Crystal & Symmetry & System & Theory & Result \\
\hline
CaPbZr2O6 & Pmm2, no. 25 & - & PBE0@PBE & theoretical band gap Eg 5.38 eV \\
RbYOTe & Pmm2 & -1.5% biaxial strain in the (001) plane & HSE06 & theoretical direct gap Eg,dir 0.790 eV \\